- initially unpassivated, dimerized silicon (100) in the buckled p(2×2) structure, after adsorbing 16.9 fluorine atoms per nm², removal of one surface atom as SiF3(g), 1.18 nm² cell: r2SCAN+rVV10 (remark: not checked against measurements; a rebuilt layer, which a real surface needn't reach; an upper bound) energy cost of removal at the easiest site found, with any ligands abstracted from the surface 2.95 eV